Formula & Case & Method & Remark & ¹⁷O quadrupolar coupling constant C_Q [MHz] & Electric field gradient asymmetry parameter \\
\hline
amorphous oxide with a metal composition of In:Ga:Zn = 1:3:2 & O atom (bonded to 2 In and 1 Ga; 2.78 Å from the defect) at an O vacancy holding one H (charge +1; as H on metal; the missing O was bonded to 1 In, 1 Ga and 1 Zn; nearest metals Zn at 1.7 Å, Ga at 2.0 Å, In at 2.6 Å, Ga at 3.1 Å and Ga at 3.2 Å) & DFT-r2SCAN & such values missed their lab check; a learned potential made the glass & 5.58 & 0.84 \\